Simulation summary

pair of bare W(110) and, as its reference, amorphous SiO2 with 4.1 OH/nm², initial uptake of (cyclopentadienyl)tris(dimethylamido)hafnium after the inhibitor acetylacetone (enol) (100 Pa; a layer with a one-molecule gap in each cell wherever it stays), precursor partial pressure 10 Pa by transition-state theory on optB88-vdW//r²SCAN+rVV10 (no better than guessing on published processes) (remark: r2SCAN+rVV10 missed its lab check on sticking probabilities; first steps on ideal surfaces, not a film's selectivity; one patch of a glass that a learned potential made; the slab has a lower form; this approach missed its lab check on selectivity; uptake on W(110) may be too high) -> log10[uptake rate on W(110) / uptake rate on SiO2] at 250 °C -3.5, log10[uptake rate on W(110) / uptake rate on SiO2] at 350 °C -4.7